crystal  case  experiment  method  remark  electron effective mass [m_0]
AlAs  under 2 GPa  AlAs (zincblende, F-43m) at ambient pressure: electron mass 0.35 m_e (X minimum)  DFT (r2SCAN)  -  0.31
rhombohedral NaN3  uniaxial [11-20] strain of +1%  -  DFT (r2SCAN)  doubtful: the cell may not be fully relaxed  1.37
rhombohedral TiBaO3  -  TiBaO3 (P4mm): electron mass 6.5 m_e  DFT (PBEsol)  -  0.91
cubic BAs  biaxial ε∥ = -1.2%, (001) plane  -  PBE+D3  -  0.29